| Crystal | Space group | System | Theory | Remark | Orientationally averaged effective hole mass (harmonic average) [m₀] | lab value |
|---|---|---|---|---|---|---|
| fluorite TiO2 | - | - | rSCAN | - | 0.572 | TiO2 (anatase, I41/amd): hole mass 0.8 m_e (298 K) |
| Hf3ZrO8 | P1 | +2.25% shear strain between [010] and [001] | mBJ | doubtful: the differences between the cells may be largely numerical noise or rounding | 2.634 | - |
| GeSi2O6 | C2 | lattice fixed to that of ZrSi2O6 | PBE | doubtful | 4.082 | - |
| ordered Hf0.25Zr0.5Ti0.25S2 | P-4m2 | - | PBE | - | 0.301 | - |